BEEF-vdW gives TaB2 (I41/amd) (remark: doubtful: it includes the strain energy of another functional's geometry) an energy of formation of -0.6 eV/atom. In the lab, TaB2 (P6/mmm) shows a formation enthalpy of -209.3 kJ/mol (298 K). DFT (r2SCAN) gives orthorhombic La2Zn7Ag (Amm2, #38) an energy of formation of -0.3 eV/atom. DFT (PBEsol) predicts that orthorhombic Fe2Co2SiGe (Pmn21, #31) has an energy of formation of -0.3 eV/atom. rev-vdW-DF2 gives monoclinic TaMo2Se6 (Cm, #8) an energy of formation of -0.7 eV/atom.